Computed values

| Compound | Space group | Case | Method | Remark | Result | observed |
|---|---|---|---|---|---|---|
| trigonal hafnium titanium nitride (HfTiN) | P3m1, No. 156 | (11-20)-oriented surface, thickness t = 12.4 Å | HSEsol | - | theoretical electronic band gap 0.00 eV | - |
| trigonal calcium tin oxide (Ca<sub>9</sub>Sn<sub>3</sub>O<sub>2</sub>) | P-3m1, No. 164 | Mg<sub>Ca</sub> defect (14-fold site), 1 of 18 replaced | AK13 | - | theoretical largest spacing between adjacent energy levels near the Fermi level 0.551 eV; theoretical HOMO-LUMO energy gap ΔE<sub>HL</sub> 0.551 eV | - |
| tetragonal Mn-Fe compound Mn<sub>3</sub>Fe<sub>4</sub> | I4mm, No. 107 | (100)-oriented surface, thickness t = 4.9 Å | DFT (PBEsol) | doubtful | vacuum work function 4.13 eV | - |
| VPtB | Cmcm | (001) surface, 10.2 Å film | DFT (PBEsol) | - | vacuum work function 4.63 eV | - |
| Cr3CAs | Cmcm | (110) surface, 8.4 Å film | DFT (r2SCAN) | not the ground state; doubtful | vacuum work function 4.09 eV | - |
| cubic Mn-Co-Pt-Ga compound MnCoPtGa | F-43m, No. 216 | (110)-oriented surface, thickness t = 6.3 Å | DFT (PBEsol) | - | average DOS within approximately ±0.2 eV of the Fermi level 0.808 states/eV per atom; spin polarization near the Fermi level -18.54 %; maximum local spin moment 3.731 μB | - |
| SC16 GaAs | Pa-3 | (001) surface, 3.5 Å film | DFT (r2SCAN) | - | conduction band minimum below the vacuum level 3.79 eV | GaAs (cubic, F-43m): electron affinity 4.07 eV |
| ZnSiO3 | Ibam | Te substituting for Si, 1 in 8 | rev-vdW-DF2 | doubtful: it includes the strain energy of another functional's geometry | energy of substitution 6.35 eV | - |
| monoclinic ordered Hf<sub>0.5</sub>Zr<sub>0.5</sub>S<sub>2</sub> | C2/c, No. 15 | - | SCAN+rVV10 | - | theoretical lowest direct bandgap 1.502 eV | - |
| tetragonal Ti-Au compound TiAu<sub>2</sub> | I4/mmm, No. 139 | - | DFT (r2SCAN) | - | average DOS within approximately ±0.4 eV of the Fermi level 0.509 states/eV per atom; spin polarization near the Fermi level 42.40 %; maximum local spin moment 0.488 μB | - |
| FeCo3Ni3 | P63/m | neutral Ni-on-Co antisite, 28-atom cell | DFT (PBEsol) | - | average DOS within approximately ±0.4 eV of the Fermi level 0.823 states/eV per atom; spin polarization near the Fermi level -51.20 %; total spin magnetic moment of the cell 36.72 μB; maximum local spin moment 2.660 μB | - |
| rhombohedral Ca-Pt-Zn compound CaPtZn<sub>2</sub> | R3m, No. 160 | - | DFT (PBEsol) | - | formation energy -0.52 eV atom⁻¹ | - |
| ScTeI | - | freestanding sheet | HISS | - | theoretical largest spacing between adjacent energy levels near the Fermi level 2.004 eV; theoretical HOMO-LUMO energy gap ΔE<sub>HL</sub> 2.004 eV | - |
| monoclinic Ag-In compound Ag<sub>8</sub>In<sub>3</sub> | C2/m, No. 12 | (100)-oriented surface, thickness t = 9.0 Å | DFT-LDA | doubtful | average DOS within approximately ±0.2 eV of the Fermi level 0.407 states/eV per atom | - |
| monoclinic Hf<sub>2</sub>ZrS<sub>2</sub>Se<sub>4</sub> | C2/m, No. 12 | freestanding sheet, 1-layer | vdW-DF3-opt2 | - | theoretical electronic band gap 0.68 eV | - |
| trigonal calcium indium sulfide (Ca<sub>2</sub>In<sub>2</sub>S<sub>5</sub>) | P-3m1, No. 164 | freestanding sheet, 2 layers thick | rVV10 | - | effective mass of electrons 0.18 m0 | - |
| orthorhombic GeSi<sub>5</sub> | Pmn2<sub>1</sub>, No. 31 | - | MS0 | - | theoretical electronic band gap 1.14 eV | - |
| V2Pd3 | Cmcm | - | DFT (PBEsol) | - | average DOS within approximately ±0.2 eV of the Fermi level 1.288 states/eV per atom | - |
| orthorhombic Nb-Ru-Ni-Al compound NbRu<sub>3</sub>Ni<sub>2</sub>Al<sub>4</sub> | Amm2, No. 38 | - | DFT (PBEsol) | - | average DOS within approximately ±0.4 eV of the Fermi level 0.480 states/eV per atom | - |
| MgCd5Se4Te2 | P3m1 | Cl substituting for Se (site 3 of 4), 1 in 12 | hybrid DFT (HSE06) | - | theoretical HOMO-LUMO energy gap ΔE<sub>HL</sub> 0.000 eV | - |
| trigonal Mg-Rh-Ag compound Mg<sub>4</sub>Rh<sub>2</sub>Ag<sub>3</sub> | P-3m1, No. 164 | (10-10)-oriented surface, thickness t = 3.8 Å | DFT (r2SCAN) | doubtful | average DOS within approximately ±0.2 eV of the Fermi level 0.375 states/eV per atom | - |
| orthorhombic magnesium vanadium oxide (MgVO<sub>3</sub>) | Cmcm, No. 63 | (010)-oriented surface, thickness t = 5.1 Å | r2SCAN+rVV10 | - | surface energy per unit area 0.98 J/m² | - |
| tetragonal V-Zn-Ga compound VZnGa<sub>2</sub> | I-4m2, No. 119 | (100)-oriented surface, thickness t = 3.6 Å | hybrid DFT (HSE06) | doubtful: the cells may be in different spin or electronic states, so their differences needn't come from the stated change | average DOS within approximately ±0.2 eV of the Fermi level 0.392 states/eV per atom | - |
| TaW4Mo4 | I4/mmm | - | DFT (PBEsol) | - | average DOS within approximately ±0.2 eV of the Fermi level 0.479 states/eV per atom; G<sub>H</sub> 140.6 GPa; Hill-averaged Young's modulus 363.7 GPa; C<sub>11</sub> 513.7 GPa; C<sub>12</sub> 184.2 GPa; C<sub>13</sub> 181.9 GPa | - |